Calculated properties

At the DFT (r2SCAN) level, Cr5Rh (P4/mmm) (remark: doubtful) shows a bulk modulus of 128 GPa.
At the DFT-PBEsol level, Li2SrCrO4 (I-42m) (remark: without LO-TO splitting) shows a highest zone-center phonon of 714 cm-1.